Formula; System; Method; Distance from central Hf to ligand Cl [angstrom]; Minimum center–ligand bond length r(Hf–N) [angstrom]; Maximum centre-to-ligand Hf–N distance [angstrom]; ∠Cl–Hf–Cl [°]; Narrowest Cl–Hf–N angle [°]; max. bond angle Cl-Hf-N [°]
gaseous HfCl2(NMe2)2⁺; doublet, cation of: dichlorobis(dimethylamido)hafnium; ωB97X-D3(BJ); 2.319; 1.979; 2.170; 121; 106; 113